| Formula | Case | Functional | Remark | Length of the breaking O-C bond in the transition state [Å] | Imaginary frequency of the transition state (magnitude, rigid slab) [cm-1] | Q_ads^TS (Bader, net) [e] | ZPE correction to Ea,fwd [eV] |
|---|---|---|---|---|---|---|---|
| reaction HCOOH* → CHOH* + O* on Rh(211) precovered with 1.7 hfac per nm² | 1.78 nm² cell, hfac: hexafluoroacetylacetonate | rev-vdW-DF2 | the search may have missed a lower arrangement of the layer | 2.00 | 354 | -0.46 | -0.07 |
| cyclo[CH(O)CHCHCHCH]* → C5H5* + O* on the Ru(0001) surface | - | rev-vdW-DF2 | - | 1.78 | 451 | -0.96 | -0.05 |
| cyclo[CH(O)CHCHCHCH]* → C5H5* + O* on the Co(0001) surface | - | rev-vdW-DF2 | - | 1.81 | 445 | -1.11 | -0.04 |
| dissociation of cyclo[CH(O)CH₂CH₂CHCHCH]* into chd* and O* on the W(110) surface | chd: 1,3-cyclohexadiene | rev-vdW-DF2 | - | 1.76 | 359 | -1.61 | -0.07 |